{"compound": "(NH₄)₂ThW₆(S₂)₆(S₆)S₂Br₁₄", "space_group": "No. 148", "system": "(0001) surface, against: water", "method": "HSE06, as a correction to r²SCAN+rVV10", "ionisation energy calculated with HSE06 [eV]": 5.20, "E_vac − E_C (HSE06) [eV]": 2.11}
{"compound": "W7S30", "space_group": "P1", "system": "(001) surface, against: water", "method": "HSE06, as a correction to r²SCAN+rVV10", "ionisation energy calculated with HSE06 [eV]": 5.86, "E_vac − E_C (HSE06) [eV]": 3.48}
{"compound": "LiCuAl₂Se₄", "space_group": "No. 17", "system": "(101) surface", "method": "HSE06, as a correction to r²SCAN+rVV10", "remark": "from the mean of two faces 0.9 eV apart; about 0.4 eV more on a face of like energy", "ionisation energy calculated with HSE06 [eV]": 5.88, "E_vac − E_C (HSE06) [eV]": 2.95}
{"compound": "MgSnO2(OH)2", "space_group": "P21/c", "system": "(001) surface, against: CdTe", "method": "HSE06, as a correction to r²SCAN+rVV10", "ionisation energy calculated with HSE06 [eV]": 7.57, "E_vac − E_C (HSE06) [eV]": 2.90}
{"compound": "Cs₂NaSiSe", "space_group": "No. 111", "system": "(001) surface", "method": "HSE06, as a correction to r²SCAN+rVV10", "ionisation energy calculated with HSE06 [eV]": 1.89, "E_vac − E_C (HSE06) [eV]": -0.02}
{"compound": "Mg₇O₆(OH)F", "space_group": "No. 164", "system": "(0001) surface, against: CdTe", "method": "HSE06, as a correction to r²SCAN+rVV10", "ionisation energy calculated with HSE06 [eV]": 8.78, "E_vac − E_C (HSE06) [eV]": 2.34}
{"compound": "orthorhombic perovskite neodymium scandium oxide", "system": "(100) surface, against: InP", "method": "HSE06, as a correction to r²SCAN", "remark": "4f levels left out", "ionisation energy calculated with HSE06 [eV]": 7.06, "E_vac − E_C (HSE06) [eV]": 0.91}
{"compound": "SbO(AsO₄)", "space_group": "No. 85", "system": "(001) surface", "method": "HSE06, as a correction to r²SCAN+rVV10", "ionisation energy calculated with HSE06 [eV]": 9.40, "depth of the HSE06 conduction band edge below the vacuum level at the most stable surface [eV]": 5.86}
{"compound": "antifluorite dilithium telluride", "system": "(111) surface, against: InP", "method": "HSE06, as a correction to r²SCAN+rVV10", "ionisation energy calculated with HSE06 [eV]": 4.85, "E_vac − E_C (HSE06) [eV]": 1.66}
{"compound": "CsYMgTe₃", "space_group": "No. 63", "system": "(010) surface", "method": "HSE06, as a correction to r²SCAN+rVV10", "ionisation energy calculated with HSE06 [eV]": 3.28, "depth of the HSE06 conduction band edge below the vacuum level at the most stable surface [eV]": 0.87}
{"compound": "Hg₂(BF₄)F₃", "space_group": "No. 166", "system": "(0001) surface", "method": "HSE06, as a correction to r²SCAN+rVV10", "remark": "the crystal distorts in a learned potential", "ionisation energy calculated with HSE06 [eV]": 10.29, "depth of the HSE06 conduction band edge below the vacuum level at the most stable surface [eV]": 7.16}
{"compound": "Cs₂Ag₂TeS", "space_group": "No. 51", "system": "(001) surface", "method": "HSE06, as a correction to r²SCAN+rVV10", "ionisation energy calculated with HSE06 [eV]": 1.87, "depth of the HSE06 conduction band edge below the vacuum level at the most stable surface [eV]": 0.05}
{"compound": "Ni4TiGeRe4Te2O28", "space_group": "P312", "system": "(0001) surface", "method": "HSE06, as a correction to r²SCAN+U+rVV10", "ionisation energy calculated with HSE06 [eV]": 9.92, "depth of the HSE06 conduction band edge below the vacuum level at the most stable surface [eV]": 6.13}
{"compound": "Cd(OH)Cl", "space_group": "P63mc", "system": "(10-10) surface, atoms: as cut", "method": "HSE06, as a correction to r²SCAN+rVV10", "ionisation energy calculated with HSE06 [eV]": 8.52, "E_vac − E_C (HSE06) [eV]": 4.47}
{"compound": "Cs₄Be₃As₂S₂", "space_group": "No. 66", "system": "(100) surface", "method": "HSE06, as a correction to r²SCAN", "ionisation energy calculated with HSE06 [eV]": 1.41, "E_vac − E_C (HSE06) [eV]": -0.61}
{"compound": "InVO2F4", "space_group": "P21/m", "system": "(001) surface", "method": "HSE06, as a correction to r²SCAN+rVV10", "remark": "the crystal distorts in a learned potential", "ionisation energy calculated with HSE06 [eV]": 10.75, "depth of the HSE06 conduction band edge below the vacuum level at the most stable surface [eV]": 5.68}